Calculated properties

reaction Ir(EtCp)(CO)2* → Ir(cyclo[C(CHCH3)CHCHCHCH])(CO)2* + H* on Ir(111) precovered with 5.6 CO per nm², slab cell with a surface area of 1.61 nm²; optB88-vdW//rev-vdW-DF2 (remark: the same calculation in rev-vdW-DF2 missed its lab check on clean surfaces' barriers); activation barrier from the adsorbed reactant 0.84 eV
the reaction AlH2(iPr-amd)* → AlH(iPr-amd)* + H* on Al-terminated NiAl(100), iPr-amd: N,N'-diisopropylacetamidinate; RPBE//rev-vdW-DF2 (remark: the barrier may be far too high, as the path may not begin at the reactant's lowest pose); activation barrier from the adsorbed reactant 0.47 eV; energy of the transition state relative to the gas-phase reactant -0.36 eV
dissociation of Al(N(CH$_3$)$_2$)3Cl* into Al(N(CH$_3$)$_2$)3* and Cl* on Al/Ru-terminated RuAl(110); rev-vdW-DF2 (remark: this method missed its lab check); activation barrier from the adsorbed reactant 0.47 eV
reaction Hf(cyclo[CCHCHCHCH])Cp(NH)* → HfCp(NH)* + cyclo[CCHCHCHCH]* on Hf/N-terminated HfN(100); RPBE//rev-vdW-DF2; activation barrier from the adsorbed reactant 0.95 eV